{"formula": "monoclinic SeBr3", "sg": "Cm, No. 8", "xc": "rev-vdW-DF2", "formation energy [eV atom⁻¹]": -0.36}